Computed values

When Ti3ReS8 (P-6m2) (at 0.5 GPa) is calculated with PBE+D3(BJ) (remark: doubtful), the DOS within ~0.4 eV of EF is 0.410 states/eV per atom and the spin polarization around the Fermi energy is 4.80 %.